First-principles data

Calculations on Ag1 Al2 Co1 [P3m1] with MACE-MPA-0 (machine-learned potential) yield a formation energy of 0.0 eV atom⁻¹.